Compound & Space group & Case & Theory & Result \\
\hline
monoclinic GeSi11 & Cm, #8 & - & GFN1-xTB (tight binding) & bulk modulus B 83 GPa \\
GeSi2 & P3m1 & -2.4% biaxial strain in the (11-20) plane, other dimensions held & GFN1-xTB (tight binding) & E_strained − E_unstrained 16.90 meV/atom; average of the two in-plane principal stresses (tension taken as positive) -5.250 GPa \\
cubic diindium monoxide & Pn-3m, #224 & - & PET-MAD-S 1.6 (machine-learned potential) & stiffness matrix element C11 89.52 GPa; stiffness matrix element C12 57.09 GPa; stiffness matrix element C44 -1.17 GPa \\
tetragonal TaSbO5 & I4mm, #107 & - & MACE-MPA-0+D3(BJ) (machine-learned potential) & lowest Γ-point phonon frequency excluding acoustic modes (imaginary reported as negative) -158.4 1/cm \\